DFT results

Formula & Case & Theory & d(N_ads–Ir_surf), shortest [Å] & Internal N-H bond length of the adsorbate [Å] \\
\hline
NH on NH-precovered Ir(111) (precoverage 7.8 nm⁻²) & simulation cell of 1.03 nm² in the surface plane & rev-vdW-DF2 & 2.00 & 1.03 \\